DFT results

HSE06 run on wurtzite ZnO (P63mc), copper-lithium pair (CuZn–LiZn), charge -1, spin 1/2, about Cs symmetry, nucleus: Zn with 4 O at 1.95 to 1.98 Å, 3.25 Å from the atom with the most spin finished: ⁶⁷Zn electric quadrupole coupling e²qQ/h = -1.61 MHz, ηQ = 0.22, atomic spin population (Voronoi partitioning) = 0.002 electrons, p-orbital spin population in the atom's PAW sphere = 0.001 electrons, atomic d spin population ρd (PAW sphere) = 0.001 electrons